First-principles data

| Crystal | Case | Functional | Remark | log10(r_net / s⁻¹) per site at 150 °C, competing reactions neglected | log10(r_net / s⁻¹) per site at 250 °C, competing reactions neglected | log10(r_net / s⁻¹) per site at 350 °C, competing reactions neglected |
|---|---|---|---|---|---|---|
| a-HfO₂ (6.7 OH/nm²) | reaction [C2H2N3]* + Hf(NMe2)4 → NMe2* + [C2H2N3]Hf(NMe2)3* (Hf(NMe2)4 = tetrakis(dimethylamido)hafnium) at a full inhibitor layer of 1,2,4-triazole (bound by triazole + OH* → C2H2N3* + H2O; 4.2 per nm²), 10 Pa gas pressure, 1.19 nm² cell | transition-state theory on optB88-vdW//r2SCAN+rVV10 | not checked against measurements; an unconfirmed saddle; one patch of a glass that a learned potential made; the product can fall back, so it assumes a further step that takes 1 s; with estimated vibrations | -8.3 | -10.6 | -12.3 |